First-principles data

PBE gives InCu2Ag (P4/mmm) a volume of 16 Å³/atom.